Rh(CH2CHCH2)(CO)2(ads) → Rh(CH2CHCH)(CO)2(ads) + H(ads) on Rh(211) at a CO precoverage of 7.5 nm⁻² (slab cell with a surface area of 1.07 nm²) was studied in optB88-vdW//rev-vdW-DF2 (remark: the same calculation in rev-vdW-DF2 missed its lab check on clean surfaces' barriers; the barrier may be too high, as the path starts above the reactants' lowest state; the layer rearranges into a higher form than its reference, and a lower one may exist; it binds differently on the clean surface), where its energy of the transition state less that on the clean surface, both relative to the gas equals 2.34 eV.
Within RPBE//rev-vdW-DF2, the reaction ScCp2Cl* → ScCpCl* + (Cp)* on Al/Sc-terminated Al3Sc(111) precovered with 15.3 Al per nm² (2.03 nm² cell) (remark: the surface itself rearranges; the layer rearranges into a higher form than its reference, and a lower one may exist; only an estimate, as no saddle converged; it binds differently on the clean surface; DFT didn't follow the whole path; the clean surface's value is doubtful) is found to have an energy of the transition state less that on the clean surface, both relative to the gas of 0.37 eV.
Within optB88-vdW//rev-vdW-DF2, AlH(CH3)2* dissociation to AlH(CH3)* + CH3* on the Al termination of θ-CuAl2(001) at a precoverage of 9.6 Cl atoms nm⁻² (slab cell with a surface area of 1.46 nm²) (remark: the same calculation in rev-vdW-DF2 missed its lab check on clean surfaces' barriers; the layer has a lower arrangement that the search missed; the barrier may be too high, as the path starts above the reactants' lowest state; the surface itself rearranges; the layer rearranges into a higher form than its reference, and a lower one may exist; may include a further rebuilding of the surface; it binds differently on the clean surface) is found to have an energy of the transition state less that on the clean surface, both relative to the gas of 1.20 eV.
Within optB88-vdW//rev-vdW-DF2, the TiSi2(111) surface reaction Si3H8* → SiH3SiH2SiH2* + H* (C54 structure, Si-terminated slab, 8.8 at./nm² of preadsorbed Br) (slab cell with a surface area of 1.36 nm²) (remark: the same calculation in rev-vdW-DF2 missed its lab check on clean surfaces' barriers; the layer has a lower arrangement that the search missed; the surface itself rearranges; counts from the reactant's rearranged layer; the top may be too high, as its layer is in a higher form than the reactant's; the search may have missed a lower arrangement of the layer; may include a further rebuilding of the surface; the layer is metastable; it binds differently on the clean surface) is found to have an energy of the transition state less that on the clean surface, both relative to the gas of 2.31 eV.